DFT results

Task: estimate the LDA (VWN) result for hexagonal close-packed Tl (at 2 GPa).
Answer: near-Fermi-level density of states (DOS, window half-width ≈ 0.2 eV) 0.409 states/eV per atom and mean Fermi speed 11.53 10⁵ m/s